First-principles data

crystal, system, theory, remark, "ΔE_BM (pristine host, rigid-band model, equal electron density) [eV]", "m*_e,opt of the undoped host in the RBA at matched carrier density [m_e]", unscreened free-carrier plasma energy from rigid filling of the undoped host's conduction bands to the same electron concentration [eV]
InGaZnO4 (R3m) with Zr on 11.1% of the In sites (1.4×10²¹ cm⁻³), "crystal with Ga and Zn in separate layers, periodic array of neutral dopants, at the undoped r2SCAN lattice, no spin-orbit coupling", HSE06 on r2SCAN geometries, this method missed its lab check, 1.341, 0.455, 2.03